Simulation summary

Compound  System  Theory  Remark  Result
3-layer MoSe2 with AbA CaC AbA stacking  sites lettered from the bottom, anions in capitals, in an applied vertical field D/ε0, positive upward, atoms held fixed, steps are vacuum above minus below, without the applied field's own drop  r²SCAN+rVV10  not checked against measurements  electrostatic potential step at -2 V/nm -3347.3 mV; electrostatic potential step at -1 V/nm -1673.5 mV; electrostatic potential step at -0.4 V/nm -669.4 mV; electrostatic potential step at 0 V/nm 0.0 mV; electrostatic potential step at 0.4 V/nm 669.4 mV; electrostatic potential step at 1 V/nm 1673.5 mV
clean Cu(111)  one impact of a neutral 25 eV Ar atom, incident along the normal, on a line that passes 1.39 Å from Cu at the top and 1.43 Å from Cu at the top, slab at 0 K, depths below the host's highest atom, negative above it  r²SCAN molecular dynamics  one trajectory, not a mean  kinetic energy of the slab (at 235.1 fs) 5.21 eV